Simulation summary

[r²SCAN+rVV10] CsGeAt3 (space group R3m): energy above the convex hull = 0.0 meV/atom, crystallographic density Dx = 6.14 g/cm3, energy of formation including the spin-orbit interaction = -0.659 eV/atom